PBEsol on HSE06 geometries predicts that Cr_Ge in germanium (at the measured lattice, charge -1, spin 3/2, about C3v symmetry, nucleus: Ge with 4 Ge at 2.43 to 2.46 Å, 3.96 Å from the atom with the most spin, mean of 3 alike) (remark: may be spin-contaminated; sensitive to the k-mesh; rough, as it's sensitive to the k-mesh; the isotropic part lacks core polarization) has an isotropic ⁷³Ge hyperfine constant of -2.86 MHz and a ⁷³Ge axial hyperfine parameter b (defined by A∥ = a + 2b) of 0.08 MHz. PBEsol on HSE06 geometries gives Pd_Ge in tetragonal germanium dioxide (charge -1, spin 1/2, about C2h symmetry, nucleus: Ge with 6 O at 1.86 to 1.92 Å, 3.43 Å from the atom with the most spin, mean of 2 alike) (remark: rough, as it's sensitive to the k-mesh; the isotropic part lacks core polarization) an isotropic ⁷³Ge hyperfine constant of -5.27 MHz and a ⁷³Ge axial hyperfine parameter b (defined by A∥ = a + 2b) of -0.12 MHz.